Simulation summary

Formula, Space group, Case, Functional, Remark, Result
lone Co atom on a substrate-free pristine 1T-ZrS2 single layer, -, -, r2SCAN+rVV10, this method missed its lab check, "maximum binding energy over all sites, relative to the free atom (positive = bound) 3.80 eV; transition-state energy for penetration relative to the free atom -1.60 eV; energy at the most stable site relative to bulk Co 1.09 eV; transition-state energy for passing through the sheet, relative to bulk Co 3.30 eV"
the gas-phase dissociative ionization e⁻ + TiF3Cl → TiF2Cl + F⁺ + 2 e⁻, -, -, r2SCAN-D4//ωB97X-D3(BJ), not checked against measurements, 0 K thermochemical threshold energy 23.43 eV
substitutional N on the O site in amorphous In-Zn-O (In:Zn = 1:1), -, "O site, d(O–Zn) = 1.93, 1.95, 2.18 Å and d(O–In) = 2.05 Å in the defect-free cell", DFT (r2SCAN), "a learned potential made the glass; not checked against measurements, and a related check on crystals missed; a single hole may be bound too weakly; one site in one model; in a larger cell the conduction band may take its electrons", acceptor level (0/1−) below Ec 0.12 eV; acceptor ionization energy (0/1−) 0.77 eV
"hydroxylated monoclinic ZrO2(-111), with 4.5 bridging OH per nm²", -, "reaction O-H* + Ru(tmm)(CO)3 → O-Ru(CO)3(tmm·H)* (Ru(tmm)(CO)3 = tricarbonyl(trimethylenemethane)ruthenium) at a full inhibitor layer of aniline (bound by aniline + OH* → C6H6N* + H2O; 2.3 per nm²), 1.33 nm² cell", rev-vdW-DF2//r2SCAN+rVV10, not checked against measurements, "reaction energy with the products still adsorbed, referenced to the separated reactants 0.37 eV"
"MFM capacitor at 0 V (ferroelectric: Pca21 HfO2 (001), both electrodes: Si-terminated WSi2 (001))", -, "8 cation planes thick, tetragonal WSi2 strained to fit the film, abrupt single-domain model, polarization counted from cubic fluorite, at the interface that the polarization points away from", r2SCAN+rVV10, not checked against measurements, distance along the interface normal from the film's last cations to the 1st electrode layer 2.70 Å; buckling Δz of the first electrode plane 0.31 Å; area-normalized Bader charge of the adjacent half-electrode 4.62 e/nm²; average net Bader charge of the outermost O in the film -1.50 e; signed distance from the film's outermost cation plane to its outermost oxygen atom (outward positive) 1.76 Å
Mo((CH3)3CN)2(N(CH3)2)2 adsorbed on Mo(110) precovered with 24.0 B per nm², -, 1.75 nm² cell, rev-vdW-DF2, this method missed its lab check on clean surfaces; the search may have missed a lower arrangement of the layer; it binds differently on the clean surface, ΔΔE_ads vs. clean surface (positive = weaker binding) 0.75 eV
wurtzite ZnO, P63mc, "Mg on Zn's site next to a vacancy of Zn, charge +1, spin 3/2, about Cs symmetry, nucleus: Zn with 4 O at 1.94 to 2.01 Å, 3.97 Å from the atom with the most spin, mean of 2 alike", r2SCAN on HSE06 geometries, the isotropic part lacks core polarization, isotropic hyperfine coupling constant of ⁶⁷Zn -6.59 MHz; ⁶⁷Zn dipolar hyperfine coupling T (A∥ = a_iso + 2T) -0.66 MHz
HfCp2Cl2 adsorbed on bare monoclinic WO3(001), -, "molecular adsorption, coverage 0.92 nm⁻²", ωB97M-V//r2SCAN+rVV10, "not checked against measurements; at best metastable, as a reacted form is lower in r2SCAN+rVV10", "E_slab+ads − E_slab − E_ads,free -1.22 eV"
gaseous AlCl3(C2H4), -, name: trichloro(ethylene)aluminium, ωB97X-D3(BJ), -, Hirshfeld charge on Al 0.43 e; q_Hirshfeld per Cl atom -0.22 e; Hirshfeld fragment charge q(C2H4) 0.21 e
t-HfO2:Gd (P42/nmc) with 6.25% Gd on the cation sublattice and 1.56% charge-compensating V_O on the O sublattice, -, "on a (111) polar-phase template at 0% epitaxial strain, in its own energetically favored orientation, one Hf30Gd2O63 quasirandom configuration", DFT-LDA, "not checked against measurements; the tetragonal cell is distorted, and is tetragonal only on average", one third of the trace of the optical dielectric tensor 5.14
c-BP, -, "arsenic dopant on a phosphorus site, neutral, defect concentration 1 × 10²⁰ cm⁻³", r2SCAN + T-matrix and Boltzmann transport, this method missed its lab check, phononic thermal conductivity kph at 200 K 332 W m⁻¹ K⁻¹; phononic thermal conductivity kph at 400 K 152 W m⁻¹ K⁻¹; phononic thermal conductivity kph at 600 K 106 W m⁻¹ K⁻¹
CH3C-covered Al/Rh-terminated RhAl(110), -, lateral cell area: 1.01 nm², rev-vdW-DF2, "not checked against measurements; at best metastable in rev-vdW-DF2; a forced packing, past saturation", "average formation energy per adsorbate with respect to CH4 and H2 gases, 11.9 adsorbates/nm² 3.32 eV"